At the HSE06 hybrid DFT level, PdCuIn₂Bi (P3m1) shows a DOS within ~0.4 eV of EF of 0.314 states/eV per atom. At the DFT (PBEsol) level, Hf3Zr3N2 (R-3) (2 + 2 superlattice) shows an average volume per atom of 17.3 Å³/atom. According to PBEsol+DMFT, VZnGa₂ (I4̄m2) has a computed energy band gap of 0.00 eV. According to DFT-LDA, CsAlBiH (P3m1) has a formation energy from the elements of -0.37 eV per atom.